DFT results

* NiVTi2 (P4/mmm): DFT (r2SCAN) avg. Bader vol. (Ti) 11.4 Å³, avg. Bader vol. (V) 16.8 Å³, avg. Bader vol. (Ni) 17.9 Å³
* Ca5AuGa2 (I4/mcm): DFT (r2SCAN) avg. Bader vol. (Ca) 17.5 Å³, avg. Bader vol. (Au) 58.2 Å³, avg. Bader vol. (Ga) 41.1 Å³
* RuY3B7 (Cmcm): DFT (r2SCAN) avg. Bader vol. (Y) 13.7 Å³, avg. Bader vol. (Ru) 14.4 Å³, avg. Bader vol. (B) 10.5 Å³
* Al2La3O7 (I4/mmm): DFT (r2SCAN) avg. Bader vol. (La) 18.1 Å³, avg. Bader vol. (Al) 3.1 Å³, avg. Bader vol. (O) 11.9 Å³
* GaPt3Na2 (R-3m): DFT (r2SCAN) avg. Bader vol. (Na) 8.3 Å³, avg. Bader vol. (Pt) 24.4 Å³, avg. Bader vol. (Ga) 14.3 Å³
* ordered ZnSe0.25S0.75 (P-43m): DFT (r2SCAN) avg. Bader vol. (Zn) 13.5 Å³, avg. Bader vol. (Se) 29.5 Å³, avg. Bader vol. (S) 26.4 Å³
* BaLa2Ni9 (R-3m): DFT (r2SCAN) avg. Bader vol. (Ba) 20.6 Å³, avg. Bader vol. (La) 19.6 Å³, avg. Bader vol. (Ni) 13.9 Å³
* ScMnCoSi2 (I-4m2): DFT (r2SCAN) avg. Bader vol. (Sc) 10.9 Å³, avg. Bader vol. (Mn) 12.1 Å³, avg. Bader vol. (Co) 13.8 Å³, avg. Bader vol. (Si) 17.2 Å³
* Hf2CN (P4/mmm): DFT (r2SCAN) avg. Bader vol. (Hf) 11.0 Å³, avg. Bader vol. (C) 13.7 Å³, avg. Bader vol. (N) 12.4 Å³
* Ga5Pd6Mn (Cmmm): DFT (r2SCAN) avg. Bader vol. (Mn) 11.1 Å³, avg. Bader vol. (Pd) 17.1 Å³, avg. Bader vol. (Ga) 12.3 Å³
* Pt5CaAs2 (Immm): DFT (r2SCAN) avg. Bader vol. (Ca) 13.3 Å³, avg. Bader vol. (Pt) 19.5 Å³, avg. Bader vol. (As) 15.0 Å³
* Zr5Ge3Si (P63/mcm): DFT (r2SCAN) avg. Bader vol. (Zr) 15.5 Å³, avg. Bader vol. (Ge) 24.2 Å³, avg. Bader vol. (Si) 19.8 Å³